We ran GGA-PBEsol on PtGa (P63/mmc) and found that its density of states N(E) averaged over approximately E_F ± 0.2 eV is 0.238 states/eV per atom, its orientationally averaged unscreened plasma frequency is 6.947 eV, its basal-plane Drude plasma energy ħω_p is 7.871 eV, its Drude plasma energy ħω_p along the c axis is 4.567 eV, its direction-averaged ρλ is 11.86 10⁻¹⁶ Ω m² and its in-plane ρλ product is 9.279 10⁻¹⁶ Ω m².
When Mo2Ge3 (I4/mmm) is calculated with HSE06 hybrid DFT, the density of states N(E) averaged over approximately E_F ± 0.2 eV is 0.450 states/eV per atom.